Computed values

Calculations on a substitutional vanadium impurity at the lithium site in trigonal LiNbO$_{3}$ with DFT (r2SCAN) (remark: this charge state isn't settled) yield a nearest-neighbour distance d$_{NN}$ of V (neighbour: O), charge +1 of 2.03 angstrom, an off-center displacement of V (charge state +1) of 0.17 angstrom, a nearest-neighbour distance d$_{NN}$ of V (neighbour: O), charge -2 of 2.02 angstrom and an off-center displacement of V (charge state -2) of 0.36 angstrom.